Calculated properties

rev-vdW-DF2 predicts that Rh(chd) adsorbed on Rh(111) (chd: 1,3-cyclohexadiene) has a shortest adsorbate-surface Rh-Rh bond length of 2.54 Å, a r_max(Rh–C), adsorbate-internal bonds of 2.17 Å and a d_max(C-C) within the adsorbate of 1.55 Å.
rev-vdW-DF2 predicts that RhF₂ on Al/Rh-terminated RhAl(110) has a shortest adsorbate-surface Rh-Rh bond length of 2.63 Å, a shortest adsorbate-to-substrate Rh–Al bond distance of 2.82 Å, a shortest adsorbate-to-substrate F–Al bond distance of 1.81 Å and an intra-adsorbate Rh–F bond length of 2.04 Å.